DFT results

cubic InSb (110) with a rock-salt MgO (100) overlayer, lattice match 2 by r2SCAN+rVV10 with HSE06 band edges -> ΔEv (MgO relative to InSb) -2.10 eV, ΔEc (MgO relative to InSb) 4.50 eV
I-42d CuInSe2(103) on R-3m Sr3V2O8(01-15) by r2SCAN+rVV10 with HSE06 band edges -> ΔEv (CuInSe2 relative to Sr3V2O8) 3.25 eV, ΔEc (CuInSe2 relative to Sr3V2O8) -1.24 eV
orthorhombic SrCaGe (001) with a trigonal SrMg2Sb2 (0001) overlayer by r2SCAN+rVV10 with HSE06 band edges -> ΔEv (SrMg2Sb2 relative to SrCaGe) -0.772 eV, ΔEc (SrMg2Sb2 relative to SrCaGe) -0.334 eV
cubic GaP (110) with a monoclinic V2Se9 (110) overlayer by r2SCAN+rVV10 with HSE06 band edges -> ΔEv (V2Se9 relative to GaP) -0.314 eV, ΔEc (V2Se9 relative to GaP) -0.993 eV
cubic ZnAl2O4 (110) with a cubic ZnSe (110) overlayer by r2SCAN+rVV10 with HSE06 band edges -> ΔEv (ZnSe relative to ZnAl2O4) 2.67 eV, ΔEc (ZnSe relative to ZnAl2O4) -1.03 eV
Fm-3m KF(100) on F-43m BeSe(110) by r2SCAN+rVV10 with HSE06 band edges -> ΔEv (KF relative to BeSe) -1.52 eV, ΔEc (KF relative to BeSe) 3.54 eV
PbFCl-type LaSF (001) with a tetragonal SnF4 (001) overlayer by r2SCAN+rVV10 with HSE06 band edges -> ΔEv (SnF4 relative to LaSF) -5.28 eV, ΔEc (SnF4 relative to LaSF) -2.09 eV
rhombohedral Ba3Nb2O8 (01-12) with a tetragonal AgLaOS (102) overlayer by r2SCAN+rVV10 with HSE06 band edges -> ΔEv (AgLaOS relative to Ba3Nb2O8) 2.67 eV, ΔEc (AgLaOS relative to Ba3Nb2O8) -1.13 eV
β-SiB3 (110) with a cubic KZnF3 (110) overlayer by r2SCAN+rVV10 with HSE06 band edges -> ΔEv (KZnF3 relative to SiB3) -4.28 eV, ΔEc (KZnF3 relative to SiB3) -0.0875 eV
rhombohedral CdCl2 (0001) with a cubic BaF2 (111) overlayer, lattice match 2 by r2SCAN+rVV10 with HSE06 band edges -> ΔEv (BaF2 relative to CdCl2) 0.0474 eV, ΔEc (BaF2 relative to CdCl2) 4.02 eV
Fm-3m PbF2(110) on Fddd Sc2S3(001) by r2SCAN+rVV10 with HSE06 band edges -> ΔEv (PbF2 relative to Sc2S3) -1.97 eV, ΔEc (PbF2 relative to Sc2S3) 1.52 eV
tetragonal AgGaS2 (101) with a cubic BaSnO3 (110) overlayer, lattice match 2 by r2SCAN+rVV10 with HSE06 band edges -> ΔEv (BaSnO3 relative to AgGaS2) -1.98 eV, ΔEc (BaSnO3 relative to AgGaS2) -1.67 eV
trigonal La2O2S (01-11) with a cubic AgCl (100) overlayer by r2SCAN+rVV10 with HSE06 band edges -> ΔEv (AgCl relative to La2O2S) 0.257 eV, ΔEc (AgCl relative to La2O2S) -1.47 eV
rhombohedral YOF (0001) with a cubic CaF2 (111) overlayer by r2SCAN+rVV10 with HSE06 band edges -> ΔEv (CaF2 relative to YOF) -2.80 eV, ΔEc (CaF2 relative to YOF) 0.0330 eV
P2/c NiWO4(010) on P2/c MgWO4(010) by r2SCAN+rVV10 with HSE06 band edges -> ΔEv (NiWO4 relative to MgWO4) 0.866 eV, ΔEc (NiWO4 relative to MgWO4) -0.0609 eV
tetragonal Ba3SiO5 (110) with a trigonal GeO2 (10-10) overlayer by r2SCAN+rVV10 with HSE06 band edges -> ΔEv (GeO2 relative to Ba3SiO5) -2.42 eV, ΔEc (GeO2 relative to Ba3SiO5) -1.92 eV
Pbcn MgNb2O6(100) on I-42d CuBS2(103) by r2SCAN+rVV10 with HSE06 band edges -> ΔEv (MgNb2O6 relative to CuBS2) -2.16 eV, ΔEc (MgNb2O6 relative to CuBS2) 0.282 eV
rock-salt LiF (100) with a rock-salt NiO (100) overlayer by r2SCAN+rVV10 with HSE06 band edges -> ΔEv (NiO relative to LiF) 3.87 eV, ΔEc (NiO relative to LiF) -3.35 eV
cubic ZnS (110) with a cubic KMgF3 (100) overlayer by r2SCAN+rVV10 with HSE06 band edges -> ΔEv (KMgF3 relative to ZnS) -3.43 eV, ΔEc (KMgF3 relative to ZnS) 2.96 eV
rhombohedral GaBO3 (10-14) with a cubic RbBr (100) overlayer by r2SCAN+rVV10 with HSE06 band edges -> ΔEv (RbBr relative to GaBO3) 1.69 eV, ΔEc (RbBr relative to GaBO3) 0.746 eV
orthorhombic Ca2SnO4 (101) with a cubic RbCl (110) overlayer by r2SCAN+rVV10 with HSE06 band edges -> ΔEv (RbCl relative to Ca2SnO4) -0.886 eV, ΔEc (RbCl relative to Ca2SnO4) 0.932 eV
R-3m KDyS2(10-14) on F-43m InP(110) by r2SCAN+rVV10 with HSE06 band edges (remark: 4f levels left out) -> ΔEv (KDyS2 relative to InP) -1.33 eV, ΔEc (KDyS2 relative to InP) 0.445 eV
tetragonal CaMoO4 (001) with a cubic CaF2 (110) overlayer, lattice match 3 by r2SCAN+rVV10 with HSE06 band edges -> ΔEv (CaF2 relative to CaMoO4) -1.65 eV, ΔEc (CaF2 relative to CaMoO4) 3.02 eV
spinel Co3O4 (110) with a perovskite YScO3 (001) overlayer by r2SCAN+rVV10 with HSE06 band edges -> ΔEv (YScO3 relative to Co3O4) -0.997 eV, ΔEc (YScO3 relative to Co3O4) 2.11 eV